Simulation summary

Formula & Space group & System & Method & Remark & ω$_{max}$(Γ) [1/cm] \\
\hline
LaFe2Si2 & I4/mmm & - & HSE06 & without LO-TO splitting & 443 \\
ZnHgSe$_2$ & P3m1 & - & r2SCAN & without LO-TO splitting & 223 \\
W$_5$Au & Cmmm & - & HSE06 & without LO-TO splitting & 210 \\
In$_4$NPAs$_2$ & P3m1 & (10-10) in-plane biaxial strain of +1.5% & r2SCAN & without LO-TO splitting & 488 \\
CoIn$_4$ & Pm-3m & - & PET-OMat-S (machine-learned potential) & without LO-TO splitting & 270 \\
SrMg$_2$CuGa & I4mm & - & PET-OMAD-S (machine-learned potential) & without LO-TO splitting & 243 \\
CuAlSnTe$_4$ & I-4 & - & HSE06 & without LO-TO splitting & 306 \\
In$_5$GaP$_6$ & P3m1 & - & PET-MAD-S 1.6 (machine-learned potential) & without LO-TO splitting & 361 \\